{"compound": "orthorhombic InZnAgTe3", "space_group": "C222_1", "method": "HSE06", "calculated Eg^dir [eV]": 1.27}
{"compound": "orthorhombic Sc5Te2", "space_group": "Cmcm", "method": "r2SCAN+rVV10", "modulus of rigidity (G) [GPa]": 34, "Young's modulus E [GPa]": 88}
{"compound": "Sr4Zr3O10", "space_group": "Pbca", "method": "G0W0@r2SCAN, before the exciton", "calculated Eg (G0W0, no excitonic correction) [eV]": 5.93}
{"compound": "Y12Bi3NbO28", "space_group": "C2/m", "method": "r2SCANh", "calculated Eg (with SOC) [eV]": 3.17, "crystallographic density Dx [g cm⁻³]": 6.22, "energy relative to the most stable decomposition products [meV/atom]": 10}